First-principles data

At the revPBE level, the (100) face of orthorhombic copper diselenide (d_slab = 12.7 Å) shows a N(E) within ~0.2 eV of EF of 0.519 states/eV per atom.
According to GFN1-xTB (tight binding), ordered PbTe0.75Se0.25 (Pm-3m) has a GH of 48.02 GPa, a Hill-averaged Young's modulus of 123.3 GPa, a mixing enthalpy with respect to Fm-3m PbSe and Fm-3m PbTe of 26.61 meV/atom, a Poisson's ratio from the Hill-averaged bulk and shear moduli of 0.284, a longitudinal wave speed cL in a polycrystal of 4.166 km s⁻¹ and a polycrystalline transverse sound velocity of 2.288 km s⁻¹.